Computed values

| Compound | Case | Method | Remark | Average majority-spin Hf d-level energy in the conduction band above the valence-band edge [eV] | low-energy edge of the majority-spin hafnium d level in the conduction band, referenced to the valence band top [eV] | Upper band edge of the majority-channel Hf d states in the conduction band relative to the VBM [eV] | Filling of the majority-spin hafnium d level in the conduction band [%] | Localization on Hf of the majority-spin Hf d level in the CB [%] |
|---|---|---|---|---|---|---|---|---|
| InP (F-43m) at a substitutional Hf doping level of 6.1×10²⁰ cm⁻³ (In-site dopant fraction x = 3.12%) | non-SOC calculation, ordered array of charge-neutral dopants, undoped r2SCAN+rVV10 cell parameters | DFT-r2SCAN | not checked against measurements; dopant states pin the Fermi level, so the carrier count is an estimate | 1.72 | 1.63 | 1.84 | 43 | 53 |